With DFT (r2SCAN), we obtain for ScPd2 (Immm, no. 71) a G of 36 GPa and a Young's modulus E of 100 GPa.
Calculations on YIr2B (P6222, no. 180) with DFT (PBE) yield a magnetization M of 0.0 μB per atom.
Calculations on LaYbAlO4 (I4mm) with PBEsol with Hubbard-I f levels yield a theoretical energy gap within Hubbard-I (either gapless or with a 4f level as a gap edge) of 2.0 eV.
With r2SCAN+D4, we obtain for Li3MoBr6 (R32, no. 155) a volume of 24 A^3/atom.